{"formula": "PbO", "sg": "P213", "xc": "r²SCAN", "rigidity modulus [GPa]": 18.2, "Young's modulus E [GPa]": 46}
{"formula": "orthorhombic PdTl2Pb", "sg": "Cmce", "xc": "r²SCAN", "volume per atom [Å³ per atom]": 25.8}
{"formula": "hexagonal U3Rh2AuZn3", "sg": "P-62m", "xc": "r²SCAN", "net magnetic moment μ [μ_B/atom]": 0.00}
{"formula": "CsRhPtAs2", "sg": "I-4m2", "xc": "r²SCAN", "volume per atom [Å³ per atom]": 25.0}
{"formula": "orthorhombic ZrPdP", "sg": "Pnma", "xc": "r²SCAN", "volume per atom [Å³ per atom]": 15.9}
{"formula": "tetragonal Os4Al5", "sg": "I4/mmm", "xc": "r²SCAN", "volume per atom [Å³ per atom]": 13.6}
{"formula": "cubic Mg2PtAg", "sg": "Fm-3m", "xc": "GGA-PBE", "ρ_calc [g/cc]": 8.55, "decomposition energy ΔE_d (compound minus competing phases) [meV/atom]": -18, "atomization energy per atom [eV atom⁻¹]": 3.34, "N(E_F) [per eV per atom]": 0.32}
{"formula": "orthorhombic Rb2NiO3", "sg": "Cmcm", "xc": "r2SCAN+rVV10", "volume per atom [Å³ per atom]": 19.0}
{"formula": "orthorhombic LaBiO2Te", "sg": "Cmcm", "xc": "a fit to the RPA's screening (on r2SCAN's bands)", "inverse screening radius [Å⁻¹]": 1.29}
{"formula": "tetragonal MnCoB", "sg": "P4/mbm", "case": "ISPIN = 1", "xc": "r²SCAN", "rigidity modulus [GPa]": 140, "Young's modulus E [GPa]": 368}
{"formula": "orthorhombic CoPSe", "sg": "Pca2_1", "xc": "r2SCAN+rVV10", "formation energy [eV atom⁻¹]": -0.49}
{"formula": "hexagonal CrMnP", "sg": "P-62m", "xc": "r²SCAN", "volume per atom [Å³ per atom]": 13.1}